Computed values

formula, system, theory, remark, result
gaseous CoCl2(tmeda), name: dichloro(tetramethylethylenediamine)cobalt, G0W0@ωB97X-D3(BJ)//ωB97X-D3(BJ), not checked against measurements, "electron binding energy of occupied level 7, numbered downward from the highest with degenerate levels taken together 10.1 eV; electron binding energy of occupied level 8, numbered downward from the highest with degenerate levels taken together 10.3 eV; electron binding energy of occupied level 9, numbered downward from the highest with degenerate levels taken together 10.4 eV; electron binding energy of occupied level 10, numbered downward from the highest with degenerate levels taken together 10.4 eV; electron binding energy of occupied level 11, numbered downward from the highest with degenerate levels taken together 10.5 eV; electron binding energy of occupied level 12, numbered downward from the highest with degenerate levels taken together 10.8 eV"
gaseous SiEt2, name: diethylsilicon, G0W0@ωB97X-D3(BJ)//ωB97X-D3(BJ), -, "electron binding energy of occupied level 7, numbered downward from the highest with degenerate levels taken together 14.8 eV; electron binding energy of occupied level 8, numbered downward from the highest with degenerate levels taken together 15.3 eV; electron binding energy of occupied level 9, numbered downward from the highest with degenerate levels taken together 15.7 eV; electron binding energy of occupied level 10, numbered downward from the highest with degenerate levels taken together 19.9 eV"
gaseous FeI2(CO)3, name: tricarbonyldiiodoiron, G0W0@ωB97X-D3(BJ)//ωB97X-D3(BJ), not checked against measurements; a ground state's spin is unsure, "electron binding energy of occupied level 7, numbered downward from the highest with degenerate levels taken together 9.6 eV; electron binding energy of occupied level 8, numbered downward from the highest with degenerate levels taken together 9.6 eV; electron binding energy of occupied level 9, numbered downward from the highest with degenerate levels taken together 10.2 eV; electron binding energy of occupied level 10, numbered downward from the highest with degenerate levels taken together 10.4 eV; electron binding energy of occupied level 11, numbered downward from the highest with degenerate levels taken together 10.4 eV; electron binding energy of occupied level 12, numbered downward from the highest with degenerate levels taken together 10.5 eV"
gaseous Nb(SiH3)F4, name: tetrafluoro(silyl)niobium, G0W0@ωB97X-D3(BJ)//ωB97X-D3(BJ), not checked against measurements, "electron binding energy of occupied level 7, numbered downward from the highest with degenerate levels taken together 16.7 eV; electron binding energy of occupied level 8, numbered downward from the highest with degenerate levels taken together 16.9 eV; electron binding energy of occupied level 9, numbered downward from the highest with degenerate levels taken together 17.2 eV; electron binding energy of occupied level 10, numbered downward from the highest with degenerate levels taken together 17.7 eV; electron binding energy of occupied level 11, numbered downward from the highest with degenerate levels taken together 18.4 eV; electron binding energy of occupied level 12, numbered downward from the highest with degenerate levels taken together 35.8 eV"
gaseous CHF2CH2, "name: 2,2-difluoroethyl radical", G0W0@ωB97X-D3(BJ)//ωB97X-D3(BJ), not checked against measurements, "electron binding energy of occupied level 7, numbered downward from the highest with degenerate levels taken together 17.9 eV; electron binding energy of occupied level 8, numbered downward from the highest with degenerate levels taken together 18.7 eV; electron binding energy of occupied level 9, numbered downward from the highest with degenerate levels taken together 19.2 eV; electron binding energy of occupied level 10, numbered downward from the highest with degenerate levels taken together 21.5 eV; electron binding energy of occupied level 11, numbered downward from the highest with degenerate levels taken together 22.0 eV; electron binding energy of occupied level 12, numbered downward from the highest with degenerate levels taken together 24.9 eV"
gaseous WI2, name: tungsten diiodide, G0W0@ωB97X-D3(BJ)//ωB97X-D3(BJ), not checked against measurements, "electron binding energy of occupied level 7, numbered downward from the highest with degenerate levels taken together 10.7 eV; electron binding energy of occupied level 8, numbered downward from the highest with degenerate levels taken together 10.8 eV; electron binding energy of occupied level 9, numbered downward from the highest with degenerate levels taken together 11.1 eV; electron binding energy of occupied level 10, numbered downward from the highest with degenerate levels taken together 11.1 eV; electron binding energy of occupied level 11, numbered downward from the highest with degenerate levels taken together 12.0 eV; electron binding energy of occupied level 12, numbered downward from the highest with degenerate levels taken together 12.4 eV"
gaseous RuO2F, name: fluorodioxoruthenium, G0W0@ωB97X-D3(BJ)//ωB97X-D3(BJ), not checked against measurements, "electron binding energy of occupied level 7, numbered downward from the highest with degenerate levels taken together 14.5 eV; electron binding energy of occupied level 8, numbered downward from the highest with degenerate levels taken together 14.6 eV; electron binding energy of occupied level 9, numbered downward from the highest with degenerate levels taken together 15.1 eV; electron binding energy of occupied level 10, numbered downward from the highest with degenerate levels taken together 15.8 eV; electron binding energy of occupied level 11, numbered downward from the highest with degenerate levels taken together 16.1 eV; electron binding energy of occupied level 12, numbered downward from the highest with degenerate levels taken together 16.2 eV"
gaseous PHCl2, name: dichlorophosphine, G0W0@ωB97X-D3(BJ)//ωB97X-D3(BJ), not checked against measurements, "electron binding energy of occupied level 7, numbered downward from the highest with degenerate levels taken together 20.2 eV; electron binding energy of occupied level 8, numbered downward from the highest with degenerate levels taken together 25.6 eV; electron binding energy of occupied level 9, numbered downward from the highest with degenerate levels taken together 26.9 eV"
gaseous c-C4H2F6, "name: 1,1,2,2,3,3-hexafluorocyclobutane", G0W0@ωB97X-D3(BJ)//ωB97X-D3(BJ), -, "electron binding energy of occupied level 7, numbered downward from the highest with degenerate levels taken together 16.8 eV; electron binding energy of occupied level 8, numbered downward from the highest with degenerate levels taken together 16.9 eV; electron binding energy of occupied level 9, numbered downward from the highest with degenerate levels taken together 17.2 eV; electron binding energy of occupied level 10, numbered downward from the highest with degenerate levels taken together 18.1 eV; electron binding energy of occupied level 11, numbered downward from the highest with degenerate levels taken together 18.9 eV; electron binding energy of occupied level 12, numbered downward from the highest with degenerate levels taken together 19.5 eV"
gaseous GeF3, name: trifluorogermyl radical, G0W0@ωB97X-D3(BJ)//ωB97X-D3(BJ), not checked against measurements, "electron binding energy of occupied level 7, numbered downward from the highest with degenerate levels taken together 17.6 eV; electron binding energy of occupied level 8, numbered downward from the highest with degenerate levels taken together 19.8 eV; electron binding energy of occupied level 9, numbered downward from the highest with degenerate levels taken together 20.4 eV; electron binding energy of occupied level 10, numbered downward from the highest with degenerate levels taken together 37.0 eV; electron binding energy of occupied level 11, numbered downward from the highest with degenerate levels taken together 37.8 eV"
gaseous GeMe3(OAc), name: (acetato)trimethylgermane, G0W0@ωB97X-D3(BJ)//ωB97X-D3(BJ), -, "electron binding energy of occupied level 7, numbered downward from the highest with degenerate levels taken together 13.9 eV; electron binding energy of occupied level 8, numbered downward from the highest with degenerate levels taken together 14.0 eV; electron binding energy of occupied level 9, numbered downward from the highest with degenerate levels taken together 14.2 eV; electron binding energy of occupied level 10, numbered downward from the highest with degenerate levels taken together 14.2 eV; electron binding energy of occupied level 11, numbered downward from the highest with degenerate levels taken together 14.6 eV; electron binding energy of occupied level 12, numbered downward from the highest with degenerate levels taken together 15.3 eV"
gaseous CuH(acac), name: (acetylacetonato)hydridocopper, G0W0@ωB97X-D3(BJ)//ωB97X-D3(BJ), not checked against measurements, "electron binding energy of occupied level 7, numbered downward from the highest with degenerate levels taken together 11.3 eV; electron binding energy of occupied level 8, numbered downward from the highest with degenerate levels taken together 11.5 eV; electron binding energy of occupied level 9, numbered downward from the highest with degenerate levels taken together 11.8 eV; electron binding energy of occupied level 10, numbered downward from the highest with degenerate levels taken together 11.9 eV; electron binding energy of occupied level 11, numbered downward from the highest with degenerate levels taken together 12.3 eV; electron binding energy of occupied level 12, numbered downward from the highest with degenerate levels taken together 12.4 eV"
gaseous WF5(SMe), name: pentafluoro(methanethiolato)tungsten, G0W0@ωB97X-D3(BJ)//ωB97X-D3(BJ), not checked against measurements, "electron binding energy of occupied level 7, numbered downward from the highest with degenerate levels taken together 15.4 eV; electron binding energy of occupied level 8, numbered downward from the highest with degenerate levels taken together 15.5 eV; electron binding energy of occupied level 9, numbered downward from the highest with degenerate levels taken together 15.8 eV; electron binding energy of occupied level 10, numbered downward from the highest with degenerate levels taken together 16.3 eV; electron binding energy of occupied level 11, numbered downward from the highest with degenerate levels taken together 16.3 eV; electron binding energy of occupied level 12, numbered downward from the highest with degenerate levels taken together 16.5 eV"
gaseous WO(NMe2)2, name: bis(dimethylamido)oxotungsten, G0W0@ωB97X-D3(BJ)//ωB97X-D3(BJ), not checked against measurements, "electron binding energy of occupied level 7, numbered downward from the highest with degenerate levels taken together 12.8 eV; electron binding energy of occupied level 8, numbered downward from the highest with degenerate levels taken together 13.2 eV; electron binding energy of occupied level 9, numbered downward from the highest with degenerate levels taken together 13.8 eV; electron binding energy of occupied level 10, numbered downward from the highest with degenerate levels taken together 14.3 eV; electron binding energy of occupied level 11, numbered downward from the highest with degenerate levels taken together 15.7 eV; electron binding energy of occupied level 12, numbered downward from the highest with degenerate levels taken together 16.0 eV"
gaseous MnCl2, name: manganese dichloride, G0W0@ωB97X-D3(BJ)//ωB97X-D3(BJ), not checked against measurements, "electron binding energy of occupied level 7, numbered downward from the highest with degenerate levels taken together 13.6 eV; electron binding energy of occupied level 8, numbered downward from the highest with degenerate levels taken together 14.4 eV; electron binding energy of occupied level 9, numbered downward from the highest with degenerate levels taken together 14.6 eV; electron binding energy of occupied level 10, numbered downward from the highest with degenerate levels taken together 15.0 eV; electron binding energy of occupied level 11, numbered downward from the highest with degenerate levels taken together 24.4 eV"
gaseous TiCp(NH2)2, name: diamido(cyclopentadienyl)titanium, G0W0@ωB97X-D3(BJ)//ωB97X-D3(BJ), not checked against measurements, "electron binding energy of occupied level 7, numbered downward from the highest with degenerate levels taken together 13.5 eV; electron binding energy of occupied level 8, numbered downward from the highest with degenerate levels taken together 13.8 eV; electron binding energy of occupied level 9, numbered downward from the highest with degenerate levels taken together 15.6 eV; electron binding energy of occupied level 10, numbered downward from the highest with degenerate levels taken together 17.5 eV; electron binding energy of occupied level 11, numbered downward from the highest with degenerate levels taken together 18.0 eV; electron binding energy of occupied level 12, numbered downward from the highest with degenerate levels taken together 22.5 eV"
gaseous Ti(allyl)Cl3, name: (allyl)trichlorotitanium, G0W0@ωB97X-D3(BJ)//ωB97X-D3(BJ), not checked against measurements, "electron binding energy of occupied level 7, numbered downward from the highest with degenerate levels taken together 12.8 eV; electron binding energy of occupied level 8, numbered downward from the highest with degenerate levels taken together 13.6 eV; electron binding energy of occupied level 9, numbered downward from the highest with degenerate levels taken together 14.5 eV; electron binding energy of occupied level 10, numbered downward from the highest with degenerate levels taken together 16.0 eV; electron binding energy of occupied level 11, numbered downward from the highest with degenerate levels taken together 17.5 eV; electron binding energy of occupied level 12, numbered downward from the highest with degenerate levels taken together 19.8 eV"
gaseous BMe(OH), name: hydroxo(methyl)boron, G0W0@ωB97X-D3(BJ)//ωB97X-D3(BJ), not checked against measurements, "electron binding energy of occupied level 7, numbered downward from the highest with degenerate levels taken together 14.9 eV; electron binding energy of occupied level 8, numbered downward from the highest with degenerate levels taken together 15.5 eV; electron binding energy of occupied level 9, numbered downward from the highest with degenerate levels taken together 19.4 eV; electron binding energy of occupied level 10, numbered downward from the highest with degenerate levels taken together 23.0 eV; electron binding energy of occupied level 11, numbered downward from the highest with degenerate levels taken together 32.5 eV"
gaseous Ag(NH3), name: amminesilver, G0W0@ωB97X-D3(BJ)//ωB97X-D3(BJ), not checked against measurements, "electron binding energy of occupied level 7, numbered downward from the highest with degenerate levels taken together 12.8 eV; electron binding energy of occupied level 8, numbered downward from the highest with degenerate levels taken together 17.5 eV; electron binding energy of occupied level 9, numbered downward from the highest with degenerate levels taken together 28.5 eV"
gaseous GeH3(OH), name: hydroxygermane, G0W0@ωB97X-D3(BJ)//ωB97X-D3(BJ), not checked against measurements, "electron binding energy of occupied level 7, numbered downward from the highest with degenerate levels taken together 30.8 eV"
gaseous Mo(NH2)3, name: triamidomolybdenum, G0W0@ωB97X-D3(BJ)//ωB97X-D3(BJ), not checked against measurements, "electron binding energy of occupied level 7, numbered downward from the highest with degenerate levels taken together 13.4 eV; electron binding energy of occupied level 8, numbered downward from the highest with degenerate levels taken together 15.8 eV; electron binding energy of occupied level 9, numbered downward from the highest with degenerate levels taken together 25.4 eV"
gaseous styrene, -, G0W0@ωB97X-D3(BJ)//ωB97X-D3(BJ), -, "electron binding energy of occupied level 7, numbered downward from the highest with degenerate levels taken together 14.2 eV; electron binding energy of occupied level 8, numbered downward from the highest with degenerate levels taken together 14.5 eV; electron binding energy of occupied level 9, numbered downward from the highest with degenerate levels taken together 15.0 eV; electron binding energy of occupied level 10, numbered downward from the highest with degenerate levels taken together 15.5 eV; electron binding energy of occupied level 11, numbered downward from the highest with degenerate levels taken together 16.0 eV; electron binding energy of occupied level 12, numbered downward from the highest with degenerate levels taken together 17.2 eV"
gaseous Pt(PF3), name: (trifluorophosphine)platinum, G0W0@ωB97X-D3(BJ)//ωB97X-D3(BJ), not checked against measurements, "electron binding energy of occupied level 7, numbered downward from the highest with degenerate levels taken together 17.3 eV; electron binding energy of occupied level 8, numbered downward from the highest with degenerate levels taken together 18.7 eV; electron binding energy of occupied level 9, numbered downward from the highest with degenerate levels taken together 19.4 eV; electron binding energy of occupied level 10, numbered downward from the highest with degenerate levels taken together 22.6 eV; electron binding energy of occupied level 11, numbered downward from the highest with degenerate levels taken together 38.2 eV; electron binding energy of occupied level 12, numbered downward from the highest with degenerate levels taken together 39.7 eV"
gaseous CuF2, name: copper difluoride, G0W0@ωB97X-D3(BJ)//ωB97X-D3(BJ), not checked against measurements, "electron binding energy of occupied level 7, numbered downward from the highest with degenerate levels taken together 16.4 eV; electron binding energy of occupied level 8, numbered downward from the highest with degenerate levels taken together 17.0 eV; electron binding energy of occupied level 9, numbered downward from the highest with degenerate levels taken together 17.5 eV; electron binding energy of occupied level 10, numbered downward from the highest with degenerate levels taken together 18.4 eV; electron binding energy of occupied level 11, numbered downward from the highest with degenerate levels taken together 35.7 eV"